Calculated properties

Q: What does DFT-HSE06 give for a copper–vacancy defect pair (Cu_Zn–V_O) in wurtzite zinc monoxide (P63mc, hexagonal) (lowest-energy configuration for each charge state) (remark: not checked against measurements)?
A: The transition level above valence band (+1/-1) is 2.01 eV, the pressure coefficient of the transition level's height above the valence band (+1/-1) is -68 meV/GPa and the pressure coefficient of the transition level's depth below the conduction band (+1/-1) is 85 meV/GPa.

Task: estimate the r²SCAN with HSE06 band edges result for nitrogen-site oxygen in scandium aluminum nitride ScAl7N8 (Cm, monoclinic) (ordered alloy, lattice site 2a, coordination shell Al ×3, Sc ×1 at avg. 1.92 Å, best-case growth for forming this defect, Δμ(O) = -4.83 eV, Δμ(N) = -1.96 eV w.r.t. the pure elements) (remark: the host itself is unstable; the chemical potentials are unsure; not checked against measurements).
Answer: formation energy with Fermi level at valence band top (charge +1) -2.59 eV, formation energy with Fermi level at valence band top (charge -1) 7.39 eV, formation energy with Fermi level at valence band top (charge -2) 12.97 eV and formation energy with Fermi level in mid gap 0.08 eV

Task: estimate the r²SCAN+rVV10 result for the band of the O-H stretch of weakly hydrogen-bonded OH bonded to Si (one mode per cell) at the reacting site after the step Mo(CO)6 → Mo(CO)5* + CO on hydroxylated (101) face of α-cristobalite SiO2 with 4.9 OH nm⁻² present as single silanols (cell covering 1.6 square nanometres) (remark: the product may have lower forms).
Answer: mean length of the stretching bonds 0.962 Å, Cartesian force constant between the bond's two atoms (along the bond) 49.4 eV/Å² and hydrogen-bond length from H to O 2.44 Å

Q: What does transition-state theory on r²SCAN+rVV10 give for the reaction Si-O + H2O → Si-OH + H-O of one molecule with one Si-O bond in non-crystalline Si4O5N2 (one bond chosen as representative, 1.62 Å long, coordination 3 O + 1 N at the attacked Si and 2 Si at the leaving O, angle at that O 124°) (remark: not checked against measurements; a learned potential made the glass; may be several orders of magnitude too high; rough, as the saddle's unstable mode wasn't resolved; the attacked bond doesn't fully break; a higher saddle may lie on the way; no tunnelling or back reaction)?
A: The log10 of the rate constant in s⁻¹ (once the molecule is beside the bond, 25 °C) is -19.2 and the log10 of the rate per bond in s⁻¹ (in equilibrium with the gas at 1 bar, 25 °C) is -19.3.

Task: estimate the DFT (LDA) result for rutile TiO2–HfO2 with (100) superlattice ordering (m = 5 and n = 1 cation layers, stress σ = 0, SG P2/m, parent rutile basis) (remark: not checked against measurements; the rutile cell can't hold a distortion that may lower it; functionals disagree on whether it's polar; undoped rutile TiO2 comes out much too soft).
Answer: ionic polarization from formal charges 0.0 μC/cm²

Task: estimate the PBE0-D3(BJ)//ωB97X-D3(BJ) result for the CBr3⁺ + F + 2e⁻ channel in electron ionization of gaseous CFBr3.
Answer: thermochemical threshold energy at 0 K 12.10 eV

Task: estimate the r²SCAN+rVV10 result for the reaction Si-N + H2O → Si-OH + H-N of one molecule with one Si-N bond in non-crystalline Hf2Si2O5N2 (at one 1.69 Å bond picked as typical, with the attacked Si bonded to 2 O and 2 N, and the leaving N to 3 Si at angles of 120° and 151° to the bond, at the transition state) (remark: a learned potential made the glass; other bonds change too; the attacked bond doesn't fully break).
Answer: imaginary wavenumber with the rest of the glass held still 885 cm-1, distance from the attacked Si to the leaving N 1.78 Å, distance from the attacked Si to the molecule's O 1.88 Å, distance from the molecule's O to the transferred H 1.35 Å and distance from the leaving N to the transferred H 1.19 Å

Task: estimate the PBE0-D3(BJ)//ωB97X-D3(BJ) result for the RuF2(NH2)⁺ + F + 2e⁻ channel in electron ionization of gaseous RuF3(NH2) (remark: not checked against measurements; a ground state's spin is unsure).
Answer: thermochemical threshold energy at 0 K 12.30 eV

Q: What does PBE0-D3(BJ) give for the gas-phase reaction Mo(NMe2)4 + NH3 → Mo(NH2)(NMe2)3 + HNMe2?
A: The magnitude of the transition state's imaginary frequency is 1034 cm-1, the N-H distance in the transition state (breaking bond) is 1.363 Å, the Mo-N distance in the transition state (breaking bond) is 2.164 Å, the N-H distance in the transition state (forming bond) is 1.208 Å and the Mo-N distance in the transition state (forming bond) is 2.236 Å.

Task: estimate the r²SCAN+rVV10 result for Ti_3 on clean TaC(100) (lowest-energy flat-lying configuration).
Answer: shortest Ti-Ti distance within the cluster 2.65 Å, shortest distance to a surface C atom 1.98 Å, net Bader charge on the cluster 1.90 e, net Hirshfeld spin moment on the cluster 3.4 μB and adhesion energy against the free cluster frozen in this shape (positive if bound) 9.58 eV

Task: estimate the optB88-vdW//rev-vdW-DF2 result for the reaction Ni(Me-amd)* → Ni(CH3NC(CH2)NCH3)* + H* on Si-terminated NiSi2(111) (Me-amd: N,N'-dimethylacetamidinate) (remark: the same calculation in rev-vdW-DF2 missed its lab check).
Answer: activation barrier from the adsorbed reactant 1.49 eV

Task: estimate the DFT-r2SCAN result for diffusion of the Si self-interstitial along the (101) twin boundary in MnP-type NiSi (remark: not checked against measurements; the defect's lowest form includes an antisite, and might come apart).
Answer: segregation energy from the same defect in bulk NiSi (negative if bound) -2.97 eV

Q: What does CCSD(T)//ωB97X-D3(BJ) give for gaseous CoO(OH) (name: hydroxooxocobalt) (remark: not checked against measurements)?
A: The vertical ionization energy is 10.88 eV, the vertical electron affinity is 2.31 eV, the adiabatic electron affinity is 2.36 eV and the anion vertical detachment energy is 2.60 eV.

Task: estimate the transition-state theory on optB88-vdW//r²SCAN+rVV10 result for W(CO)6 adsorbed on amorphous Si3N4 with 4.3 NH2 and 4.3 NH per nm² (1.16 nm² cell, gas at 10 Pa) (remark: not checked against measurements; one patch of a glass that a learned potential made; the slab has a lower form).
Answer: log10 of the equilibrium fractional coverage by the intact molecule, ignoring reactions (250 °C) -7.3

Task: estimate the RPBE//rev-vdW-DF2 result for the scission of surface-bound HI into adsorbed H and I on the Si-terminated (011) plane of PtSi (Miller indices referred to axes with b < a < c) (remark: not checked against measurements).
Answer: reaction energy (each species adsorbed separately) -2.00 eV

Task: estimate the RPBE//rev-vdW-DF2 result for cyclo[CCHCH2CHCHCH]* → cyclo[CCHCHCHCHCH]* + H* on Co(0001).
Answer: activation barrier from the adsorbed reactant 0.82 eV

Task: estimate the r²SCAN+rVV10 result for the reaction Al-O + H2 → Al-H + H-O of one molecule with one Al-O bond in non-crystalline Al2O3 (one bond chosen for a low-lying TS, d(Al–O) = 1.72 Å, ∠Al–O–Al = 127° and 148° from this bond, 4 O on the attacked Al, 3 Al on the leaving O) (remark: this method missed its lab check on reaction energies; a learned potential made the glass; other bonds change too; the search is unsure in glasses with a metal; the attacked bond doesn't fully break; includes a lasting rearrangement of the glass).
Answer: reaction energy (from the free gas and the empty glass, negative if favourable) 0.74 eV

Q: What does harmonic transition-state theory on optB88-vdW//rev-vdW-DF2 give for the reaction SiCl3OH* → SiCl3* + OH* on Si-terminated tetragonal MoSi2(112) (remark: the same calculation in rev-vdW-DF2 missed its lab check on barriers)?
A: The log10 of the forward rate constant in s⁻¹ (200 °C) is 3.5, the log10 of the forward rate constant in s⁻¹ (300 °C) is 4.9, the log10 of the forward rate constant in s⁻¹ (400 °C) is 5.9, the log10 of the backward rate constant in s⁻¹ (300 °C, per site at unit coverages) is -4.1 and the log10 of the reaction probability per collision from the gas (300 °C) is -6.7.

Task: estimate the HSE06 + a hydrogenic model with r²SCAN's band mass result for an interstitial aluminum atom in cubic zinc monoselenide (remark: a lower state may be missing; the host's gap may be too narrow; the guest may have taken a host atom's site; this method missed its lab check).
Answer: transition level above valence band (+1/0) 2.40 eV and transition level below conduction band (+1/0) 0.02 eV

Q: What does HISS give for the N dopant at the O site of amorphous In-Zn-O with cation ratio In:Zn = 1:5 (O site originally coordinated by two Zn at 1.98 and 2.01 Å and two In at 2.16 and 2.23 Å) (remark: a learned potential made the glass; not checked against measurements, and a related check on crystals missed; a single hole may be bound too weakly; one site in one model)?
A: The effective correlation energy U is -0.08 eV.

Q: What does RPBE//rev-vdW-DF2 give for the reaction MoH2Cp2* → MoH2(Cp)* + (Cp)* on Mo(321) (remark: this method puts whole depositions too far uphill)?
A: The reaction energy (each species adsorbed separately) is -1.50 eV.

Task: estimate the r²SCAN + Landauer transport result for titanium on the Si sublattice at the Σ11 (113)[1-10] symmetric tilt grain boundary in fluorite CoSi2 (solute coverage 2.13 atoms/nm²) (remark: this method missed its lab check on pure metals' clean boundaries; may not be converged).
Answer: specific resistance added to the clean boundary's 0.71 fΩ m², specific resistance 2.70 fΩ m², mean electron reflection probability 68.4 % and Landauer conductance per area 0.2534 ×10¹⁵ S/m²

Task: estimate the a collision-limit estimate on r²SCAN-D4//PBE0-D3(BJ) with Lindemann falloff result for the gas-phase reaction Al(CH3CH2CH2CH2)(CH3)2 → Al(C2H4)(CH3)2 + C2H5 (remark: not checked against measurements).
Answer: log10 of an upper bound on the rate constant in s⁻¹ (300 °C, in 100 Pa of N2) -4.7

Task: estimate the DFT-r2SCAN result for one H substituting for O in amorphous In-Ga-Zn oxide (In:Ga:Zn = 1:3:2) (q = 0, d(H–Zn) = 1.60 Å, d(H–Ga) = 1.95 Å, d_min(H···O) = 2.46 Å) (remark: a learned potential made the glass).
Answer: Bader charge of H -0.46 e